First-principles data

| Compound | Symmetry | Method | Result |
|---|---|---|---|
| Sc4Ru2ZnSn | R-3m, rhombohedral | r2SCAN meta-GGA | quadrupole coupling size (Zn) 0.511 MHz; highest NQR line (Zn) 0.153 MHz; field gradient Vzz (Sn) 0.58 ×10²¹ V/m²; field gradient's asymmetry (Sn) 0.00 |
| TiVCAs | P63mc, hexagonal | r2SCAN meta-GGA | quadrupole coupling size (V) 1.07 MHz; highest NQR line (V) 0.230 MHz; field gradient Vzz (C) 0.18 ×10²¹ V/m²; field gradient's asymmetry (C) 0.00; field gradient Vzz (As) -10.3 ×10²¹ V/m²; field gradient's asymmetry (As) 0.00 |
| Sc2Mg2Ag2CdTl | P-4m2, tetragonal | r2SCAN meta-GGA | quadrupole coupling size (Mg) 0.876 MHz; highest NQR line (Mg) 0.234 MHz |
| Ti2CuGa | P4/mmm, tetragonal | r2SCAN meta-GGA | quadrupole coupling size (Cu) 21.7 MHz; highest NQR line (Cu) 10.9 MHz; field gradient Vzz (Ga) -5.67 ×10²¹ V/m²; field gradient's asymmetry (Ga) 0.00; quadrupole coupling size (Ga) 23.4 MHz; highest NQR line (Ga) 11.7 MHz |
| C10H5BrF6O3S | P-1, triclinic | r2SCAN+rVV10 | quadrupole coupling size (Br) 555 MHz; highest NQR line (Br) 278 MHz |
| SrTiN2 | P4/nmm, tetragonal | r2SCAN meta-GGA | quadrupole coupling size (Ti) 3.66 MHz; highest NQR line (Ti) 0.784 MHz |
| TiMo2Te6 | C2/m, monoclinic | r2SCAN+rVV10 | quadrupole coupling size (Mo) 4.43 MHz; highest NQR line (Mo) 1.30 MHz |
| Li2ScAsSe4 | P2/m, monoclinic | r2SCAN meta-GGA | quadrupole coupling size (As) 10.4 MHz; highest NQR line (As) 5.53 MHz |
| NaGaS3 | P21, monoclinic | r2SCAN meta-GGA | quadrupole coupling size (Ga) 10.4 MHz; highest NQR line (Ga) 5.22 MHz |
| ScZn4Ga | P6/mmm, hexagonal | r2SCAN meta-GGA | quadrupole coupling size (Zn) 17.3 MHz; highest NQR line (Zn) 5.18 MHz; field gradient Vzz (Ga) -7.10 ×10²¹ V/m²; field gradient's asymmetry (Ga) 0.00; quadrupole coupling size (Ga) 29.4 MHz; highest NQR line (Ga) 14.7 MHz |
| Na2LiFeN2 | Ibam | r2SCAN+rVV10 | quadrupole coupling size (Li) 0.075 MHz; highest NQR line (Li) 0.039 MHz; field gradient Vzz (Fe) -2.92 ×10²¹ V/m²; field gradient's asymmetry (Fe) 0.03; field gradient Vzz (N) -2.66 ×10²¹ V/m²; field gradient's asymmetry (N) 0.44 |
| RuC4O4I2 | C2/c, monoclinic | r2SCAN+rVV10 | quadrupole coupling size (I) 1239 MHz; highest NQR line (I) 371 MHz |
| MnNi2AgN | P4/mmm, tetragonal | r2SCAN meta-GGA | quadrupole coupling size (N) 1.13 MHz; highest NQR line (N) 0.850 MHz |
| NiAs-type CrSb | P63/mmc | r2SCAN meta-GGA | quadrupole coupling size (Sb) 92.8 MHz; highest NQR line (Sb) 27.8 MHz |
| C6H16N6NiS2 | P-1 | r2SCAN+rVV10 | quadrupole coupling size (S) 31.4 MHz; highest NQR line (S) 16.1 MHz |
| Ca2Cu5Ga4 | Fmmm, orthorhombic | r2SCAN meta-GGA | quadrupole coupling size (Ga) 35.3 MHz; highest NQR line (Ga) 18.0 MHz |
| Sr2CaPt2 | Immm, orthorhombic | r2SCAN meta-GGA | quadrupole coupling size (Ca) 5.98 MHz; highest NQR line (Ca) 1.26 MHz |
| ordered La2In0.5Al0.5 | C2/m, monoclinic | r2SCAN meta-GGA | quadrupole coupling size (Al) 7.13 MHz; highest NQR line (Al) 2.10 MHz |
| LiSrMgSn2 | I-4m2 | r2SCAN meta-GGA | quadrupole coupling size (Sr) 16.8 MHz; highest NQR line (Sr) 2.80 MHz; field gradient Vzz (Mg) -0.70 ×10²¹ V/m²; field gradient's asymmetry (Mg) 0.00; quadrupole coupling size (Mg) 3.35 MHz; highest NQR line (Mg) 1.01 MHz |
| CaCu8Sb4 | I4/m, tetragonal | r2SCAN meta-GGA | quadrupole coupling size (Sb) 74.4 MHz; highest NQR line (Sb) 22.2 MHz |
| nissonite (Cu2Mg2(PO4)2(OH)2·5H2O) | - | r2SCAN+U+rVV10 | quadrupole coupling size (Mg) 1.58 MHz; highest NQR line (Mg) 0.460 MHz; field gradient Vzz (P) 3.12 ×10²¹ V/m²; field gradient's asymmetry (P) 0.30 |
| MoCrAs3 | C2/m, monoclinic | r2SCAN meta-GGA | quadrupole coupling size (Cr) 12.8 MHz; highest NQR line (Cr) 6.52 MHz |
| SrO2 | P42/mnm | r2SCAN meta-GGA | quadrupole coupling size (O) 18.1 MHz; highest NQR line (O) 5.41 MHz |
| CsLiSeO4 | P31c, trigonal | r2SCAN meta-GGA | quadrupole coupling size (Li) 0.042 MHz; highest NQR line (Li) 0.021 MHz; field gradient Vzz (Se) 0.36 ×10²¹ V/m²; field gradient's asymmetry (Se) 0.00 |